Calculated properties

Within HSE, an oxygen divacancy (V_O–V_O) in quartz (SiO₂) (P3₂21, no. 154) (net spin 1 μB at charge +1 and 0 μB at charge 0, in a metastable form at charge +1) (remark: one charge is never the lowest (negative U); the carrier changes its orbital on the way; such barriers missed their lab check, and real ones can be far lower) is found to have a Marcus barrier for hole capture in charge state 0 of 0.01 eV.

Within PBEsol with a finer k-mesh on r2SCAN+rVV10 geometries, an MFM capacitor at V = 0 (film: Pca21 Hf₀.₅Zr₀.₅O₂ (001), both electrodes: W (110)) (8 cation planes thick, ordered alloy, bcc W strained to fit the film, abrupt single-domain model, polarization counted from cubic fluorite, with 1/2 O removed and 1/2 F added for each outermost cation at its top interface, polarized toward the top interface) (remark: the same calculation in HSE06 missed its lab check) is found to have a Φn (P pointing toward the interface) of 1.62 eV.

Within ωB97X-D3(BJ), the ligand redistribution MoOCl₄(g) + In(CH₃)₃(g) → MoO(CH₃)Cl₃(g) + In(CH₃)₂Cl(g) is found to have a ΔS of reaction at 1 bar and 298 K of 0.1 J/(mol K) and a ΔZPVE from reactants to products of 6.1 kJ/mol.

O interstitial near the amorphous HfO₂/amorphous InGa₃Zn₂O₈ interface (2.5 Å into the amorphous HfO2 from interface 1, bonded to 2 Hf + 1 O at charge +2, bonded to 3 Hf + 1 Zn at charge -2) was studied in HISS (remark: one site in one model; a metastable level in HSE06; the defect moves or rebonds away from this site; its depth differs with its charge; the same calculation in HSE06 missed its lab check), where its (+2/+1) charge transition level above the VBM of amorphous InGa₃Zn₂O₈ equals 1.99 eV.

Within GGA-PBEsol, O_i migration along the (011) twin boundary of C54-phase TiSi₂ (with a the shortest axis and c the longest) (remark: not checked against measurements) is found to have a migration barrier along [100] of 0.92 eV, a migration barrier along [011̄] of 0.68 eV, an excess migration barrier over bulk for the easiest direction of 0.32 eV and a migration barrier in the easiest direction minus the bulk's, plus the segregation energy of -0.41 eV.

Within r2SCAN+rVV10, a B1-MgO/B1-BeO (111) superlattice (4 and 2 cation planes in turn, stress-free, space group P21/m, pseudocubic axes a ≤ b ≤ c) (remark: this method missed its lab check) is found to have a soft-mode frequency (E ∥ a) of 449 1/cm, a polar soft-mode frequency ωSM along b of 449 1/cm, a soft-mode frequency (E ∥ c) of 341 1/cm, a soft-mode fraction of the ionic dielectric constant along a of 0.19, a fractional soft-mode contribution to ε_ion along b of 0.19 and a relative weight of the soft mode in the phonon part of the permittivity (E ∥ c) of 0.38.

A Ru atom occupying an Al lattice site (Ru_Al) in Al₂SbAs (P4̄m2, no. 115) (an ordered alloy) was studied in DD-RSH-CAM, where its Ru–As nearest-neighbour bond length for charge +1 equals 2.39 Å, its distance of the Ru atom from the lattice site, charge +1 equals 0.09 Å, its Ru–As nearest-neighbour bond length for charge 0 equals 2.42 Å, its distance of the Ru atom from the lattice site, charge 0 equals 0.20 Å, its Ru–As nearest-neighbour bond length for charge -1 equals 2.49 Å and its distance of the Ru atom from the lattice site, charge -1 equals 0.08 Å.

Within LC-ωPBE-D3(BJ)/SMD//B3LYP-D4, the H₃PO₄-facilitated rupture of the Si–N linkage SiF₂-NH by H2O in a cyclic SiF₂NH(SiH₂NH)₂ cluster model of silicon nitride under aqueous conditions (3 further explicit waters, etchant at 1 mol/L, associative path) (remark: this method missed its lab check) is found to have a free energy of the seventh intermediate, an adduct, with respect to the isolated reactants at 25 °C of 17.5 kJ/mol, a TS7 Gibbs energy relative to the reactant asymptote, Si-N bond rupture, 25 °C of 32.7 kJ/mol and a free energy of the product complex with respect to the isolated reactants at 25 °C of -32.7 kJ/mol.

C interstitial near the 4H-SiC(112̄0)/nitrided SiO₂ interface (0.1 Å into the amorphous SiO2 from interface 2, bonded to 1 H + 1 N + 1 Si at charge +2, bonded to 1 O + 2 Si at charge -2) was studied in r²SCAN (remark: one site in one model; one charge is only metastable; includes a wider rearrangement of the stack; its rebonding leaves an atom further out short of a bond; the defect moves or rebonds away from this site; not converged with the cell's size; the same calculation in HSE06 missed its lab check), where its (0/-2) charge transition level above the VBM of 4H-SiC equals 3.09 eV.

A Ca atom occupying an Al lattice site adjacent to Cu in an interstitial position (Ca_Al–Cuᵢ) in alpha-Al₂O₃ (charge +2, spin 1, about C1 symmetry, nucleus: O with 1 Cu at 1.87 Å, 3 Al at 1.88 to 2.10 Å and 1 Ca at 2.33 Å, 1.87 Å from the atom with the most spin) was studied in HSE, where its principal component of A(¹⁷O) with the smallest absolute value equals -0.78 MHz, its principal component of A(¹⁷O) with the second-largest magnitude equals -0.91 MHz, its principal component of A(¹⁷O) with the largest absolute value equals -54.3 MHz and its core-polarization contribution to the ¹⁷O isotropic hyperfine coupling constant equals 14.2 MHz.

O diffusion along the Σ11 (113)[11̄0] symmetric tilt grain boundary in fcc Al was studied in r²SCAN (remark: this method missed its lab check), where its segregation energy referenced to the solute's lowest-energy site in bulk Al (negative values favor segregation) equals -0.11 eV.

Within r²SCAN, Ru on the Al site at the Σ11 (113)[11̄0] symmetric tilt grain boundary in L1_2 Al₃Sc (one solute atom per 1.11 nm²) (remark: not checked against measurements) is found to have a Rice-Wang embrittlement energy per solute atom, signed negative for embrittlers and positive for cohesion enhancers, solute not redistributed after cleavage of 0.17 eV, a Δ(2γ_int), solute left at its as-cleaved site of 0.02 J m-2 and a free-surface segregation energy ΔE_seg^FS in Al₃Sc, relative to the solute on a substitutional bulk site, with the solute where cleavage leaves it (negative = segregation favored) of 0.25 eV.

Within RPBE-D3//r2SCAN+rVV10, Si2H6 adsorbed on GaN(0001), with NH2 on three in four of the top Ga atoms and NH3 on the rest (coverage 0.95 per nm², intact) (remark: not checked against measurements; the slab has an unscreened polarization field) is found to have an adsorption energy E_ads (negative = exothermic) of -0.31 eV.

Within HSE, a Sb-vacancy complex (Sb_Ge–V_Ge) in diamond-cubic Ge (Fd3̄m, no. 227) (in its lowest form at each charge) (remark: the spin is unsure) is found to have a lowest principal value of the defect elastic dipole, q = -1, Fermi energy at the valence-band maximum (expansion positive) of -6.3 eV, a middle principal elastic dipole moment at charge -1, Fermi level at VBM (sign convention: positive expands the crystal) of -6.3 eV and a maximum eigenvalue of the elastic dipole tensor Pij for q = -1 and EF = E_VBM (positive = expansive) of 0.6 eV.

An O atom (bonded to 1 In and 2 Ga; 3.52 Å from the defect) at an O vacancy with one H 3.6 Å away (charge -1; as H on metal; the missing O was bonded to 2 In and 1 Zn; the metals nearest to the vacant site are Zn at 1.4 Å, Ga at 1.5 Å, In at 2.4 Å, Zn at 2.9 Å and Zn at 3.5 Å) in a-InGaZnO₄ obtained at a quenching rate of 3 K ps⁻¹ was studied in HSE06 on r2SCAN geometries (remark: such values missed their lab check; a learned potential made the glass; metals trap two of the electrons, and in HSE06 such forms are almost never as stable as charge +1), where its C_Q(¹⁷O) equals 6.03 MHz.

the tetragonal (P42/nmc) phase of Hf₀.₂₅Zr₀.₇₅O₂ doped with Al on 12.5% of cation sites, with 3.12% of the O sites vacant for charge compensation (stress-free, one quasi-random Zr21Hf7Al4O62 cell) was studied in r²SCAN (remark: not checked against measurements; the tetragonal cell is distorted, and is tetragonal only on average), where its theoretical energy band gap (counting any defect levels) equals 4.32 eV.